First-principles data

crystal	space group	method	formation energy per atom [eV/atom]
ordered Rb0.5Li0.5MnCl3	C2/c, No. 15	r²SCAN+U+rVV10	-1.77